normal spinel zinc orthostannate by PBE+D3 (remark: doubtful) -> calculated largest gap near E_F 0.896 eV